DFT results

In₂Cr₂TiS₆ (C2/m, #12) by r²SCAN → volume 21.2 Å³/atom
NiPt3Te8 (C2/m) by r2SCAN+rVV10 → volume 24.4 Å³/atom
KCd₂RhF₈ (P2/m, #10) by r²SCAN → volume 14.7 Å³/atom
RbYSiO₄ (P2₁/m, #11) by r²SCAN → volume 16.1 Å³/atom
La2Co3Si5 (Ibam) by r²SCAN → volume 16.1 Å³/atom
Mg₃₀MnCrO₃₂ (P4/mmm, #123) by r2SCAN+U → volume 9.4 Å³/atom
Ni₃IrSe₈ (P3̄m1, #164) by r2SCAN+rVV10 → volume 18.6 Å³/atom
Ag₂ZnZr₂F₁₄ (C2/m, #12) by r²SCAN (remark: Its Ag is formally divalent, but has no moment here. Opposed spins weren't tried, and may lie lower and have a far wider gap, so this state and its values may be false) → volume 14.4 Å³/atom
Pt₂AgZn₆ (C2/m, #12) by r²SCAN → volume 14.4 Å³/atom
CaNi₂Ge₂ (I4/mmm, #139) by r²SCAN → volume 16.4 Å³/atom
SrLaNi₁₀ (Pmmm, #47) by r²SCAN → volume 14.1 Å³/atom
PtAlSn (F4̄3m, #216) by r²SCAN → volume 19.5 Å³/atom
GaSnS2 (I4/mcm) by r²SCAN → volume 24.1 Å³/atom
MgPd₁₄Pt (P4/mmm, #123) by r²SCAN → volume 15.0 Å³/atom
MgPdAuZn (F4̄3m, #216) by r²SCAN → volume 15.5 Å³/atom
CaRhIrAl₂ (P4/nmm, #129) by r²SCAN → volume 18.0 Å³/atom